First-principles data

formula  case  method  remark  result
Pca2_1 HfO2 (011) slab in vacuum (8 cation layers)  polar axis c, positive face has 1 O swapped out for N and negative face gains an equal number of H⁺ per 37 Å² cell  r2SCAN+rVV10  not checked against measurements; the bare film is only metastable  E(modified film + released H2O) − E(bare film + consumed NH3), per pair of charges added to the faces 0.284 eV
Pca2_1 Hf0.5Zr0.5O2 (101) slab in vacuum (8 cation layers)  polar axis: c, ordering: alternate Hf/Zr planes, surface substitution: O → 2 Cl, count on each face: 1 per 37 Å² cell  PBEsol on r2SCAN+rVV10 geometries  not checked against measurements; includes the effect of the field from its faces' net charge; the bare film is only metastable; it may have no barrier to the lower form; only metastable  ΔE_rxn per O exchanged for 2 Cl (clean-slab reference, HCl consumed, H2O formed, negative if favored) -2.447 eV
isolated slab with 8 metal-atom layers built from bulk P42/nmc ZrO2 in the (112) orientation  reference cell for hkl: 3.6 × 3.6 × 5.2 Å, adsorbate loading per face: 3 H2O per 37 Å²  LDA on r2SCAN+rVV10 geometries  the same calculation in r2SCAN+rVV10 missed its lab check; the bare film is only metastable; it may have no barrier to the lower form; only metastable  E_ads per H2O on the clean slab (negative if exothermic) -1.774 eV